Computed values

aqueous equilibrium [VO(OH)3] + Cl⁻ + H2O + H⁺ ⇌ [VO2Cl(H2O)3] by LC-ωPBE-D3(BJ)/SMD//B3LYP-D4 with no outer waters and a literature proton hydration energy (remark: not checked against measurements, and ωB97M-V/SMD's mean absolute error on binding constants is 8.1 log units) → decadic logarithm of Keq at 25 °C 0.2
amorphous InGaZnO4 of low density (4.75 g/cm³), O atom (bonded to 2 Ga and 1 Zn; 3.22 Å from the defect) at interstitial H (charge +1; as a hydroxyl; nearest metals In at 2.6 Å, In at 2.6 Å, Zn at 3.7 Å, Zn at 3.7 Å and Zn at 3.8 Å) by r²SCAN (remark: not checked against measurements; a learned potential made the glass; without the cell's charged background, about 0.2 eV higher per unit of positive charge; with the core hole its sign may differ) → ΔEB(O 1s, initial state) with respect to the pristine-film O average -0.26 eV, ΔEB(O 1s, initial state) with respect to the same site in the defect-free cell 0.01 eV